Simulation summary

cubic Fe$_{2}$CrV(110) in F$\bar{4}$3m, #216, 6.0 Å film
functional: AM05
remark: doubtful
net magnetic moment μ: 0.66 μB/atom

tetragonal Al$_{2}$Co$_{3}$Ni in P4/mmm, #123
functional: DFT-LDA
net magnetic moment μ: 0.36 μB/atom

Hf3VS4Se4 in Pm, sheet, 1 layer
functional: r2SCAN+D3(BJ)
net magnetic moment μ: 0.09 μB/atom

hexagonal Pt$_{3}$Cr(0001) in P6$_{3}$/mmc, #194, 11.2 Å film
functional: r2SCAN+rVV10
net magnetic moment μ: 0.79 μB/atom

Co$_{3}$Fe$_{4}$, (001) film, about 10 Å thick ({100} on the underlying cubic axes), with Ru for the outermost Fe
functional: MS-B86bl
net magnetic moment μ: 2.06 μB/atom

rhombohedral GaCr$_{2}$C(11$\bar{2}$0) in R$\bar{3}$m, #166, 5.7 Å film
functional: HSE06 hybrid DFT
net magnetic moment μ: 1.26 μB/atom

TiNaCs$_{2}$Br$_{6}$, (110) film, about 8 Å thick
functional: DFT (PBEsol)
net magnetic moment μ: 0.10 μB/atom

hexagonal Ni$_{3}$CoNb$_{2}$(10$\bar{1}$0) in P6$_{3}$/mmc, #194, 4.1 Å film
functional: DFT (PBEsol)
net magnetic moment μ: 0.00 μB/atom

tetragonal Fe$_{4}$Ge(110) in I4/m, #87, 4.4 Å film
functional: DFT (PBEsol)
net magnetic moment μ: 1.99 μB/atom

tetragonal MnSc$_{2}$Ge$_{2}$(100) in P4/mbm, #127, 13.0 Å film
functional: HSE06 hybrid DFT
remark: not the ground state
net magnetic moment μ: 0.86 μB/atom

Hf2Zr2VSe10 in C2/m, sheet, 2 layers
functional: HSE06+D3(BJ)
net magnetic moment μ: 0.07 μB/atom

rhombohedral perovskite AlPrO$_{3}$
functional: HSE06 hybrid DFT
net magnetic moment μ: 0.40 μB/atom